non-crystalline In–Ga–Zn oxide with [In]:[Ga]:[Zn] = 5:1:6, metal with a share of the trapped electrons at interstitial H (charge -1; with two electrons trapped on metals) by r²SCAN ΔSCF (remark: not checked against measurements; a learned potential made the glass; most sites may ionize in a larger cell; some sites aren't minima in HSE06; most sites include a lasting rearrangement of the glass; most sites are probably less stable than at charge +1) → 1σ of the In 3d CLS (N = 34 sites with In as that atom) 0.18 eV, 1σ of the Zn 2p CLS (N = 12 sites with Zn as that atom) 0.24 eV
non-crystalline In–Ga–Zn oxide with [In]:[Ga]:[Zn] = 5:1:3, metal atom (of those within 4 Å) whose 1s level changes most at an O vacancy (charge +2) by HSE06 ΔSCF on r²SCAN geometries (remark: not checked against measurements; a learned potential made the glass; some sites aren't minima in HSE06; some sites include a lasting rearrangement of the glass) → 1σ of the In 3d CLS (N = 13 sites with In as that atom) 0.31 eV